DFT results

monoclinic AgInSeS (Pm, No. 6); PBEsol; volume per atom: 25.7 A^3/atom
GeSi6C (P3m1); r²SCAN; formation energy per atom: 0.26 eV/atom